Simulation summary

r2SCAN-D4//ωB97X-D3(BJ) run on polar dissociation of an isolated GaCl(OH)2 molecule to GaCl(OH)⁺ and OH⁻ by electron impact (remark: not checked against measurements) finished: thermodynamic energy threshold E_thr at 0 K = 10.61 eV
CCSD(T)//ωB97X-D3(BJ) run on gas-phase dissociative ionization e⁻ + SiMe(vinyl) → SiMe + C2H3⁺ + 2 e⁻ (remark: not checked against measurements) finished: thermodynamic energy threshold E_thr at 0 K = 12.26 eV